{"formula": "Ba2YO3F(100) surface", "sg": "P4/nmm", "case": "slab thickness = 4.3 Å", "xc": "r²SCAN", "ionization potential [eV]": 4.0}